Simulation summary

the product complex of the gas-phase ligand exchange RuCl4 + AlI3 → RuCl3I + AlClI2, singlet
functional: ωB97X-D3(BJ)
remark: spin-contaminated
Cl···Al separation in the additional bonding contact between the reactants: 2.25 angstrom
Mayer bond order for the additional inter-reactant Cl-Al bond: 0.67
sum of Hirshfeld charges on the atoms of the first reactant: -0.06 e
first-reactant net spin population, absolute value: 0.35

Ta in P42/mnm, interstitial H, another low site, H next to 4 Ta, 1.93 Å from the nearest ideal Ta site
functional: PBEsol on rescaled r2SCAN geometries
remark: not checked against measurements
E − E_ref (no ZPE, ref. = most stable site in r2SCAN, with H adjacent to 4 Ta): 0.04 eV

wurtzite AlN in P63mc, Hf substitutional on Al, charge -1, spin 1, about Cs symmetry, nucleus: Hf with 5 N at 2.06 to 2.80 Å, part of the defect and with the most spin
functional: DD-PBE0 on HSE06 geometries
remark: the ground state is unsure
spin-up minus spin-down electron count in the atom's Voronoi cell: 0.706 electrons

(101) surface of α-cristobalite SiO2 with 4.9 Q³ silanols/nm², band of the C-H stretch of CH bonded to two C and Hf (10 modes per cell) at the reacting site before the step O-Hf(C5H5)2Cl* + H2O → O-Hf(C5H5)2(OH)* + HCl (earlier: HfCp2Cl2 binds at O-H and loses Cl as HCl), slab model with a cell area of 1.6 nm²
functional: rev-vdW-DF2
average bond length for the stretching mode: 1.089 angstrom